Simulation summary

fully NH-covered TiN(111), with NH on the N sites that continue the bulk lattice, N atom (in C4H13N2Si; bonded to 2 C and Si; accepting an H bond from N; one of 2 alike) of the adsorbed product of the step N-H* + SiH(NMe2)3 → N-SiH(NMe2)2* + HNMe2, adsorption density 1.08 nm⁻²; RPBE ΔSCF on r²SCAN+rVV10 geometries (remark: its lab check passed, but had no case like this; an idealized termination; the product may have lower forms; the hole is probably overscreened in this small cell); N 1s core-level binding energy relative to EF (calibrated against one experimental peak) 399.45 eV; N 1s relative binding energy (substrate line set to zero) 2.23 eV
clean β-Si3N4(10-10) slab, surface N atom (bonded to H and 2 Si; donating an H bond to N; level with the adsorbate-free surface's top heavy atom) beside reacted acetylacetone (enol) (split into C5H7O2 (on Si) and H (on N)), adsorption density 0.76 nm⁻²; PBEsol ΔSCF on r²SCAN+rVV10 geometries (remark: its lab check passed, but had no case like this; other products may be lower); binding energy Eb of the nitrogen 1s level with respect to the vacuum level of the surface without adsorbates (calibrated to one measured line) 403.23 eV; N 1s relative binding energy (substrate line set to zero) -0.43 eV
hydroxylated anatase TiO2(001), with 4.7 terminal OH per nm², N atom (bonded to H and 2 C) of intact adsorbed imidazole, coverage 0.78 per nm²; PBEsol ΔSCF on r²SCAN+rVV10 geometries (remark: the real surface's full reconstruction is left out); binding energy Eb of the nitrogen 1s level with respect to the vacuum level of the surface without adsorbates (calibrated to one measured line) 407.08 eV
bare wurtzite ZnO(10-10) surface, N atom (in H3N2; bonded to H and N, and to Zn of the surface) of the adsorbed product of the step N2H4 → NHNH2* + H* (N2H4 dissociates at a bond to H), adsorption density 0.75 nm⁻²; HSE06 ΔSCF on r²SCAN+rVV10 geometries (remark: the product may have lower forms); binding energy Eb of the nitrogen 1s level with respect to the vacuum level of the surface without adsorbates (calibrated to one measured line) 403.40 eV
Si(111), with one CH3 on each top Si atom, N atom (in N2O; bonded to N and O) of reacted N2O (turned into CH3N2O (with CH3 from the slab, on Si)), coverage 0.87 per nm²; PBEsol ΔSCF on r²SCAN+rVV10 geometries (remark: other products may be lower; less sure, as electrons probably drifted into a level that the hole pulls down); binding energy Eb of the nitrogen 1s level with respect to the vacuum level of the surface without adsorbates (calibrated to one measured line) 404.73 eV
clean AlN(10-10) surface, surface N atom (bonded to 3 Al, and to B of the adsorbate; 0.1 Å below the adsorbate-free surface's top heavy atom) beside intact adsorbed BF3, adsorption density 1.08 nm⁻²; HSE06 ΔSCF on r²SCAN+rVV10 geometries (remark: its lab check passed, but had no case like this; at best metastable, as a reacted form is lower; a bond of the surface opens); binding energy Eb of the nitrogen 1s level with respect to the vacuum level of the surface without adsorbates (calibrated to one measured line) 401.97 eV; N 1s relative binding energy (substrate line set to zero) 0.85 eV
bare (0001)-oriented ruthenium surface, N atom (bonded to 2 C and Ta, and to Ru of the surface; one of 2 alike) of intact adsorbed Ta(NtBu)(NEt2)3, adsorption density 0.63 nm⁻²; PBEsol ΔSCF on r²SCAN+rVV10 geometries (remark: its lab check passed, but had no case like this); N 1s core-level binding energy relative to EF (calibrated against one experimental peak) 398.23 eV
clean m-HfO2(001), N atom (bonded to N, and to O and Hf of the surface) of intact adsorbed N2O, adsorption density 0.95 nm⁻²; HSE06 ΔSCF on r²SCAN+rVV10 geometries (remark: its lab check passed, but had no case like this; the surface is metastable, as it has a lower form; less sure, as electrons probably drifted into a level that the hole pulls down); binding energy Eb of the nitrogen 1s level with respect to the vacuum level of the surface without adsorbates (calibrated to one measured line) 407.24 eV